Calculated properties

Compound & Case & Functional & Remark & Result \\
\hline
gaseous CFBrI & name: bromofluoroiodomethyl radical & PBE0-D3(BJ)//ωB97X-D3(BJ) & not checked against measurements & vertical IP 8.53 eV; vertical electron affinity 0.94 eV; AEA 2.27 eV; anion VDE 3.27 eV \\
dissociation of adsorbed CH$_3$CH$_2$CH$_3$ into CH$_3$CHCH$_3$* and H* on Si-terminated C54 TiSi$_2$(111) & - & harmonic transition-state theory on r2SCAN+rVV10//rev-vdW-DF2 & the same calculation in rev-vdW-DF2 missed its lab check on barriers & log10 of the rate constant of the forward reaction in s⁻¹ at 200 °C -3.2; log10 of the rate constant of the forward reaction in s⁻¹ at 300 °C -0.7; log10 of the rate constant of the forward reaction in s⁻¹ at 400 °C 1.1; 300 °C reverse rate constant per site at unit coverages, log10(k/s⁻¹) 0.6; log10 of the reactive sticking coefficient at 300 °C -13.3 \\
gaseous CuH & name: copper monohydride & B2GP-PLYP-D3(BJ)//ωB97X-D3(BJ) & not checked against measurements & vertical IP 9.98 eV; adiabatic ionization energy 9.99 eV; vertical electron affinity 0.35 eV; AEA 0.36 eV; anion VDE 0.42 eV \\
β-Si$_3$N$_4$(0001) surface with 6.0 NH$_2$ and 6.0 NH groups per nm² & Xe atom (no bond to the surface) of reacted XeF2 (split into Xe (with no bond to the surface), F (with no bond to the surface) and F (on Si)), coverage 0.67 × 10¹⁴ cm⁻² & r2SCAN ΔSCF on r2SCAN+rVV10 geometries & not checked against measurements; other products may be lower & xenon 3d5/2 core-electron binding energy shift (ΔCEBE) from Xe bonded to 2 F in gaseous XeF$_2$ -5.33 eV; initial-state component of the Xe 3d5/2 binding energy shift with respect to Xe coordinated by 2 F atoms in gaseous XeF$_2$ -4.52 eV; final-state effect on the Xe 3d5/2 core-electron binding energy shift from Xe bonded to 2 F in gaseous XeF$_2$ -0.81 eV \\
Ta + Bi system (two neutral atoms in free space) & most stable electronic state found, E = 0 for the dissociated atoms & scalar-relativistic CCSD(T) & not checked against measurements & pair potential V(r) at r = 1 Å 353.6 eV; pair potential V(r) at r = 1.1 Å 228.9 eV \\
F-terminated wurtzite ZnO(10$\bar{1}$0) with 11.9 F/nm² & top Zn atom (originally bonded to 4 F and 1 O) carrying 1 N2H4, 1.34 nm² surface cell & r2SCAN+rVV10 & the surface is metastable, as it has a lower form & Bader charge on Zn 1.44 e; total Bader charge of the ligands 0.18 e; displacement of the Zn atom away from the surface 0.19 Å; shortest Zn-surface bond distance, d$_{min}$ 1.97 Å; number of surface atoms still bonded to the Zn atom 4 \\
gas-phase dissociation Ni(OMe)⁻ → Ni⁻ + OCH3 & - & ωB97M-V//ωB97X-D3(BJ) & not checked against measurements; a ground state's spin is unsure; an electronic state is unsure & ΔE$_{diss}$(0 K) 2.86 eV \\
Dy-doped rocksalt GaN with 8.33% of the cation sites substituted & σ = 0, single SQS configuration, Ga$_{44}$Dy$_4$N$_{48}$ & HSE06 on r2SCAN+rVV10 geometries & the same calculation in r2SCAN+rVV10 missed its lab check & relative energy with respect to the wurtzite phase 823.5 meV per formula unit \\